First-principles data

According to PBEsol, Cd substituting for Al in C11b Cr2Al (I4/mmm) (1 in 9) has an average DOS within approximately ±0.4 eV of the Fermi level of 0.782 states/eV per atom.
According to HSE06, a (1 1 1)-oriented surface of L12 VRh3 (8.7 Å thin film) has an average DOS within approximately ±0.2 eV of the Fermi level of 0.781 states/eV per atom.
According to LAK, Ba3Sr3BiSb2Cl3 (Cm, #8) (remark: doubtful: it includes the strain energy of another functional's geometry) has a mixing energy relative to BaSrSbCl and BaSrBiCl in the R3m structure of -0.040 meV atom⁻¹.
At the r²SCAN level, Ti3Ru (Fm-3m, #225) shows a calculated electronic band gap of 0.00 eV.